Calculated properties

[PBE] CrNbS₄ (space group P6̄m2), (0001) plane strained biaxially by -0.5% (remark: doubtful): density of states within about 0.2 eV of the Fermi level = 0.459 states/eV per atom
[PBE] Ga₂KSb₂Y (space group Pmm2), at a pressure of 1.5 GPa: density of states within about 0.2 eV of the Fermi level = 0.349 states/eV per atom
[r2SCAN] gold (space group Fm3̄m): density of states within about 0.2 eV of the Fermi level = 0.271 states/eV per atom, mean Fermi velocity = 14.21 10⁵ m/s, shear modulus (Hill average) = 18.77 GPa, Young's modulus (Hill average) = 54.12 GPa, elastic constant C11 = 169.6 GPa, elastic constant C12 = 147.2 GPa; vs measured: shear modulus 29 GPa, Young's modulus 80 GPa (fcc, 298 K), C11 186 GPa (fcc), C12 163 GPa (fcc, 298 K)
[PBEsol] MoW2NbC4 (space group Pmm2): density of states within about 0.2 eV of the Fermi level = 0.361 states/eV per atom